* monoclinic MoWReS<sub>5</sub>Te (space group Cm, #8): rev-vdW-DF2 (remark: doubtful: it includes the strain energy of another functional's geometry) mixing enthalpy with respect to Cm Mo<sub>2</sub>ReS<sub>5</sub>Te and Cm W<sub>2</sub>ReS<sub>5</sub>Te -6.980 meV per atom